{"compound": "V5MoAl2", "space_group": "No. 115", "method": "DFT (r2SCAN)", "width of the photon-energy range with hyperbolic dispersion [eV]": 0.00, "avg. Im ε_inter for λ from 800 to 2500 nm": 51}
{"compound": "Na2MgSn2S6", "space_group": "No. 12", "method": "r2SCAN with spin–orbit coupling", "SOC-induced valence-band spin splitting [meV]": 0.00, "valence-band spin-splitting coefficient α [eV Å]": 0.00, "conduction-band spin splitting Δc [meV]": 0.00, "spin-splitting coefficient αCB [eV Å]": 0.00}
{"compound": "Sc2Mo2C3", "space_group": "No. 12", "method": "DFT (r2SCAN)", "formation energy [eV/atom]": -0.48}
{"compound": "IrTe6Br3", "space_group": "No. 167", "method": "r2SCAN+rVV10", "electric field gradient Vzz at Te [×10²¹ V/m²]": 55.0, "electric field gradient asymmetry η at the tellurium nucleus": 0.59, "electric field gradient Vzz at Br [×10²¹ V/m²]": -21.3, "electric field gradient asymmetry η at the bromine nucleus": 0.22, "magnitude of the Br quadrupole coupling constant [MHz]": 159, "highest pure quadrupole resonance frequency of bromine [MHz]": 80.1}
{"compound": "Sb2Se2S", "space_group": "No. 160", "method": "r2SCAN+rVV10 shifted to the HSE06 gap", "long-wavelength refractive index": 4.62, "electronic contribution to the dielectric constant": 21.4, "index of refraction n for 589 nm light": 5.72, "optical birefringence (λ → ∞)": 0.340, "birefringence at 589 nm": 1.129, "E_onset (direct absorption, α = 1/μm) [eV]": 0.92}
{"compound": "Cu2NiSi", "space_group": "No. 119", "method": "DFT (r2SCAN)", "real dielectric function ε1(633 nm)": -3.5, "imaginary part of the dielectric function at 633 nm": 12}
{"compound": "SrLuSi4N7", "space_group": "P63mc", "method": "DFT (r2SCAN)", "energy above hull (E_hull) [meV per atom]": 0.0, "cohesive energy of the solid [eV/atom]": 5.98, "density [g/cm³]": 5.22}
{"compound": "MoTe2", "space_group": "P-6m2", "method": "r2SCAN+rVV10", "Mo 4d electron count per atom (filled states)": 5.4, "DOS-weighted average of E − E_VBM over occupied Mo 4d states [eV]": -2.31, "Te 5s electron count per atom (filled states)": 1.8, "DOS-weighted average of E − E_VBM over occupied Te 5s states [eV]": -11.34, "Te 5p electron count per atom (filled states)": 4.1, "DOS-weighted average of E − E_VBM over occupied Te 5p states [eV]": -3.08}